{"compound": "baddeleyite-type ZrO2(001)–Nb(110) interface", "method": "r2SCAN+rVV10", "film–substrate separation [Å]": 1.42}